Calculated properties

Calculations on an Ir_Ti center in rutile TiO2 (space group P42/mnm) (charge +3, spin 1, about D2h symmetry, nucleus: O with 3 Ti at 1.94 to 1.98 Å, 3.54 Å from the atom with the most spin, mean of 4 alike) with HSE06 hybrid DFT (remark: the ground state is unsure) yield a ¹⁷O isotropic hyperfine coupling constant of -1.46 MHz, an anisotropic ¹⁷O hyperfine coupling constant b (A∥ = a + 2b) of -0.62 MHz, an electric quadrupole interaction constant eQV_zz/h of O-17 of 1.80 MHz, a quadrupole asymmetry parameter of 0.76, a Voronoi spin population of the atom of 0.011 electrons and a p-projected spin magnetization within the atom's PAW sphere of 0.011 electrons. Calculations on gaseous Rh(acac)(cod) (name: (acetylacetonato)(1,5-cyclooctadiene)rhodium) with G0W0@ωB97X-D3(BJ)//ωB97X-D3(BJ) (remark: not checked against measurements) yield a binding energy of the occupied level numbered 37 from the HOMO, degenerate sets counted once of 25.8 eV and a binding energy of the occupied level numbered 38 from the HOMO, degenerate sets counted once of 31.0 eV. Calculations on Y on Al's site next to Zn on Al's site in alpha-Al2O3 (space group R-3c) (charge +1, spin 1, about C1 symmetry, nucleus: O with 4 Al at 1.86 to 2.00 Å, 4.7 Å from the atom with the most spin) with r²SCAN on HSE06 geometries yield an electric quadrupole interaction constant eQV_zz/h of O-17 of 1.22 MHz and a Voronoi spin population of the atom of 0.084 electrons. With r²SCAN ΔSCF on r²SCAN+rVV10 geometries, we obtain for a C atom (in C4H10Ga; bonded to 3 H and C; one of 2 alike) of reacted GaEt3 (split into C4H10Ga (on O) and C2H5 (on Zn)) on hydroxylated wurtzite ZnO(0001) (5.6 bridging OH/nm²) (adsorbed at an areal density of 0.92/nm²) (remark: its lab check passed, but had no case like this; the slab has an unscreened polarization field; the slab's own field lowers the top's lines by roughly 0.2 eV against the substrate's; other products may be lower) a C 1s core-level binding energy (CLBE, from the surface's pre-adsorption vacuum level, aligned to one measured peak) of 287.94 eV. Calculations on the band of the rock of CH2 bonded to C and Si (mixed with the rock of CH3 bonded to C; one mode per cell) at the reacting site after the step N-H* + Si(nPr)Cl3 → N-Si(nPr)Cl2* + HCl on (0001) surface of β-Si3N4 bearing 6.0 NH2 and 6.0 NH per square nanometer (lateral cell size 1.5 nm²) with r²SCAN+rVV10 (remark: such values missed their lab check in r2SCAN+rVV10; the product may have lower forms) yield a harmonic vibrational wavenumber ν̃ of 813 cm^-1. With r²SCAN-D4//ωB97X-D3(BJ), we obtain for the gas-phase protolysis Cu(dmap)2 + (CH3)2NNH2 → Cu(CH3N(CH3)NH)(dmap) + Hdmap (Hdmap: 1-dimethylamino-2-propanol, dmap: 1-dimethylamino-2-propoxide) (remark: the same calculation in ωB97M-V missed its lab check on transition metals' reaction enthalpies) a 298 K reaction enthalpy of 77.9 kJ mol⁻¹. With HSE06 hybrid DFT, we obtain for interstitial H near the interfaces of the Hf0.5Zr0.5O2/SiO2 stack on Si(001) (depth 2.1 Å in the amorphous SiO2, from interface 2 (the first interface between SiO2 and Hf0.5Zr0.5O2), 1 O neighbours in charge state +1, 1 Hf in charge state -1) (remark: one site in one model; not converged with the cell's size; this method missed its lab check) an ε(+1/-1) − E_VBM, Si of 0.30 eV, an EC − Et (+1/-1, Si) of 0.83 eV, a thermodynamic transition level ε(+1/-1) relative to the valence band maximum of amorphous SiO2 of 3.93 eV, a conduction band minimum of amorphous SiO2 minus the (+1/-1) charge transition level of 3.54 eV, a thermodynamic transition level ε(+1/-1) relative to the valence band maximum of amorphous Hf0.5Zr0.5O2 of 3.40 eV and a conduction band minimum of amorphous Hf0.5Zr0.5O2 minus the (+1/-1) charge transition level of 1.91 eV. Calculations on a Cd_Al center in ordered In0.25Al0.75P (space group P-43m) (atomically ordered alloy) with DD-RSH-CAM (remark: a charge may not be stable; this method missed its lab check) yield a charge-state transition level (+1/0) referenced to the VBM of 0.24 eV, a charge-state transition level (+1/0) under the CBM of 2.31 eV, a charge-state transition level (0/-1) referenced to the VBM of 0.43 eV and a charge-state transition level (0/-1) under the CBM of 2.12 eV. With r²SCAN on PBEsol geometries, we obtain for randomly placed Ar atoms on Al sites in Al (space group Fm-3m) (2.9 per 100 lattice sites) (remark: many defects may have changed form on relaxing) a N(EF) of 0.39 states/(eV atom). With rev-vdW-DF2, we obtain for an isolated Au atom on a MoS2 monolayer under 1.5% in-plane biaxial tensile strain (remark: the same calculation in r2SCAN+rVV10 missed its lab check on metal adatoms) an adatom binding energy relative to the free atom (negative = bound) of -0.917 eV. With LAK on r²SCAN geometries, we obtain for an In atom (bonded to 6 O; 3.89 Å from the defect) at an O vacancy holding one H (charge +1; as H on metal; the missing O was bonded to 1 In, 2 Ga and 1 Zn; nearest metals Ga at 1.8 Å, Zn at 2.2 Å, In at 2.4 Å, Ga at 3.1 Å and Zn at 3.5 Å) in amorphous mixed oxide of indium, gallium and zinc in the atomic proportions 2:3:1 (remark: such values missed their lab check, which had only other elements; a learned potential made the glass; includes a lasting rearrangement of the glass) a ¹¹⁵In quadrupolar coupling constant C_Q of 208 MHz. With HSE06 hybrid DFT, we obtain for the (C_O + Ca_Hf) complex in monoclinic HfO2 (space group P21/c) (ground-state structure at each charge state q) (remark: the pair may not be bound; not checked against measurements) a ΔV_rel (q = -3, EF = EV) of 16.1 Å^3 and a relaxation volume in charge state -3 with the Fermi level at the conduction band minimum of 15.9 Å^3. Calculations on an ordered monolayer of the phosphonic acid C6H6F9O3P (R-PO(OH)2 → RPO3H* + H*, R = 1H,1H,2H,2H-perfluorohexyl, H* on a surface anion) on bare (10-10) surface of GaN (3.04 molecules/nm², 1 per cell) with rev-vdW-DF2 (remark: this kind of calculation missed its lab check; protons moved, so the layer isn't quite the equation's product) yield a monolayer thickness (top atom of the uncoated surface to top atom of the molecules, excluding H) of 10.2 Å. Calculations on a slab model of the orthorhombic Pca21 ZrO2 (010) surface (free-standing, 6 cation layers) (polar axis [001], HF-covered surfaces (2 HF/27 Å² each)) with r²SCAN+rVV10 (remark: not checked against measurements; sensitive to the arrangement of H; the k-mesh can miss a band edge) yield an ionisation energy I (mean of top and bottom faces) of 7.96 eV and a mean electron affinity of the two faces of 3.46 eV. Calculations on a P_Ga center in GaAs (charge state +1, 1 unpaired electron) with r²SCAN + T-matrix (remark: not checked against measurements; the defect's scattering is probably a little low; a charged defect's resonance can depend on the cell's size; leaves out scattering by the defect's spin or reorientation) yield a ν_res, lowest resonant scattering frequency of phonons, sharp or broad, from phase shifts of 1.5 THz. With PBE0-D3(BJ) on r²SCAN+rVV10 geometries, we obtain for the reaction Sn-O + H2 → Sn-H + H-O of one molecule with one Sn-O bond in amorphous ZnSnO3 (at one 2.09 Å bond picked as typical, with the attacked Sn bonded to 6 O, and the leaving O to 2 Sn and 1 Zn at angles of 98° and 108° to the bond) (remark: the same calculation in r2SCAN+rVV10 missed its lab check on reaction energies; a learned potential made the glass; other bonds change too; the search is unsure in glasses with a metal; reducing the cations instead may be far more favourable) a reaction energy relative to the gas-phase molecule and the pristine glass (negative = exothermic) of 1.64 eV. Calculations on HBr-induced splitting of AlCl2(H2O)-PH2 (AlP model cluster) at its Al–P bond under aqueous conditions (route starting with metal binding of the new group, in 1 M pre-associated etchant with 3 extra explicit solvent waters) with LC-ωPBE-D3(BJ)/SMD//B3LYP-D4 (remark: this method missed its lab check; the change with temperature is unreliable; the metal has fewer neighbors than in many solids, so may react far more easily than its film; the metal may hold too few waters; ωB97M-V's barriers on metals are below measured ones) yield a log10(k_Eyring/s⁻¹) per bond at 80 °C with 1 mol/L pre-associated etchant of 6.2. With RPBE+D4, we obtain for Ti-for-Ni substitution at the NiAl(110)‖bilayer-graphene coincidence interface (area per solute 1.04 nm², commensurate at 9:20 surface cells, twist angle of 30°, in-plane strains of 0.8% and -1.2% in the graphene) (remark: the same calculation in r2SCAN missed its lab check; an idealized interface, with no sites tried inside the graphene; its dispersion energy is unsure; its electronic state is unsure) a free-surface minus interface segregation energy per solute atom (Rice-Wang, negative = embrittling), with the solute on the NiAl fracture surface of 0.39 eV. Calculations on an O atom (bonded to C; one of 3 alike) of intact adsorbed Cr(CO)6 on O(2×2)/Ru(0001) surface with hcp-site O at 1/4 ML coverage (adsorbed at an areal density of 0.99/nm²) with r²SCAN ΔSCF on r²SCAN+rVV10 geometries (remark: its lab check passed, but had no case like this; at best metastable, as a reacted form is lower) yield an O 1s core-level binding energy relative to EF (calibrated against one experimental peak) of 532.94 eV. With HSE06 ΔSCF on r²SCAN geometries, we obtain for an O atom (of a hydroxyl; neighbours Zn at 2.02 Å (which has 4 O), Zn at 2.03 Å (4 O), Zn at 2.08 Å (4 O); H at 0.997 Å; 1.0 Å from the defect) at interstitial H (charge +1; as a hydroxyl; nearest metals Zn at 2.3 Å, Zn at 2.4 Å, Zn at 2.6 Å, In at 2.8 Å and Zn at 3.0 Å) in amorphous mixed oxide of indium, gallium and zinc in the atomic proportions 5:1:3 (remark: a learned potential made the glass; without the cell's charged background, about 0.2 eV higher per unit of positive charge) an O 1s core-level binding energy shift relative to the O average in the defect-free film of 1.66 eV. With ωB97M-V//ωB97X-D3(BJ), we obtain for the encounter complex of In(CH3)3 and HN(CH3)2 in the gas-phase protolysis yielding In(N(CH3)2)(CH3)2 and CH4 (singlet state) (remark: not checked against measurements) a 298 K enthalpy referenced to the isolated reactants of -78.3 kJ mol⁻¹. Calculations on a Si atom (in SiH3; bonded to 3 H, and to Si of the surface) of reacted Si2H6 (split into H5NSi (with NH2 from the slab, with no bond to the surface) and SiH3 (on Si)) on Si(100)-(2×1) with every dimer capped by one NH2 and one H, the NH2 groups aligned on one side of the row (adsorbed at an areal density of 0.85/nm²) with HSE06 ΔSCF on r²SCAN+rVV10 geometries (remark: not checked against measurements; other products may be lower) yield a Si 2p3/2 binding energy minus that of Si bonded to 3 H and Si in gaseous Si2H6 of -2.30 eV. Calculations on carbon interstitial at an ⟨a⟩ edge dislocation with {10-10} glide plane in Co (space group P63/mmc) (b = 1/3⟨11-20⟩, line direction [0001], slip plane (1-100), one defect per 8.2 Å of dislocation line) with RPBE yield a distance between C and its closest neighboring atom at the core of 1.86 Å, a net charge of C at the dislocation core from Löwdin population analysis of -1.01 e, a Hirshfeld moment on the C atom at the dislocation core of 0.08 μ_B, a distance of the lowest-energy site from the dislocation core centre of 2.6 Å and an excess Voronoi volume of its most stable site in the clean dislocation core of 8.2 %. With LC-ωPBE-D3(BJ)/SMD//B3LYP-D4 with no outer waters, we obtain for the aqueous conversion of [Hf(H3SiO4)2(OH)3(H2O)]⁻ (octahedral, singlet, ligand bound by 2 O, protonated at O ×6) to [Hf(H3SiO4)2(OH)3]⁻ (trigonal bipyramidal, singlet, ligand bound by 2 O, protonated at O ×6) (balanced by liquid water; ligand, in any protonation state: silicate) (remark: not checked against measurements) a standard free energy change ΔG° at 25 °C of 16.1 kJ mol⁻¹.